DFT results

Calculations on ZnMgPI [Pm] ((3+3) SL) with PBEsol yield an enthalpy of formation of -0.5 eV per atom.
Calculations on PtFe2B3 [Cmcm] with PBE (remark: not the ground state) yield an enthalpy of formation of -0.2 eV per atom.
With r²SCAN+D3(BJ), we obtain for a sheet of CaCl2 (two layers, parallel, Cl over Cl) a theoretical minimum vertical band gap of 6.493 eV.
Calculations on SnZrS4 [P3m1] with r²SCAN yield a hole effective mass m_h* harmonically averaged over directions of 0.813 m₀.